Calculated properties

When a Zn atom (neighbours O at 1.89, 1.95, 2.01 and 2.04 Å; nearest metal In at 2.99 Å; 3.77 Å from the defect) at interstitial H (charge +1; as a hydroxyl; nearest metals Ga at 2.3 Å, In at 2.6 Å, Ga at 2.6 Å, Zn at 2.7 Å and Ga at 2.9 Å) in amorphous InGaZnO4 is calculated with LAK on r2SCAN geometries (remark: such values missed their lab check; a learned potential made the glass), the zinc-67 quadrupolar coupling C_Q is -21.6 MHz and the quadrupolar asymmetry parameter ηQ is 0.42.